First-principles data

Task: estimate the HLE16 result for the orthorhombic ScAgTe₂O₈ (100) surface (Cmmm) (10.1 Å thick film).
Answer: workfunction 8.50 eV

Q: What does PBEsol give for orthorhombic FeRu₃Co₂Ni₂ (Fmm2)?
A: The density ρ is 10.68 g/cm^3, the mean nearest-neighbour distance is 2.509 Å, the lattice constant a is 5.075 Å, the lattice parameter b is 7.199 Å, the unit cell dimension c is 10.12 Å and the mean interatomic distance between ruthenium and its 12 nearest neighbouring atoms is 2.540 Å.

Q: What does PET-OMat-S (machine-learned potential) give for a neutral missing In atom (V_In) (next to 4 In and 8 Sn) in orthorhombic In₃Sn₅ (Pmmm) (in the tin-rich limit, using a cell of 32 atoms) (remark: doubtful: it relaxed to a cell whose proportions differ from the given one's by over 8%)?
A: The ΔE_f is 0.33 eV.

Task: estimate the LDA result for Ag replacing Te (Ag_Te) (6-fold site) in rhombohedral Te₄O₉ (R3̄) (substitution level 1/8) (remark: doubtful: the moment doesn't fit the electron count, so bands are partly filled on this k-mesh).
Answer: total spin moment m_s of the cell 0.513 Bohr magnetons and largest atomic spin magnetic moment 0.024 Bohr magnetons